Simulation summary

[r2SCAN, from the Fermi surface] CaAgGe2 (Pnma): mean plasma frequency = 3.32 eV
[Boltzmann equation in r2SCAN, with As's mass set to 31] Mg2AsN3 (Cmc21), temperature: 300, mass of: As, mass: 31.0: mean lattice thermal conductivity at 300 K by the Boltzmann equation in r2SCAN, with one element's mass changed = 47.59 W/(m K), lattice thermal conductivity in its best direction at 300 K by the Boltzmann equation in r2SCAN, with one element's mass changed = 53.92 W/(m K), lattice thermal conductivity in its worst direction at 300 K by the Boltzmann equation in r2SCAN, with one element's mass changed = 41.22 W/(m K), ratio of the best direction's lattice thermal conductivity to the worst's at 300 K by the Boltzmann equation in r2SCAN, with one element's mass changed = 1.31, mean lattice thermal conductivity with one isotope of each element at 300 K by the Boltzmann equation in r2SCAN, with one element's mass changed = 49.92 W/(m K), mean width of the phonons, as a share of their frequency, at 300 K by the Boltzmann equation in r2SCAN, with one element's mass changed = 0.57 %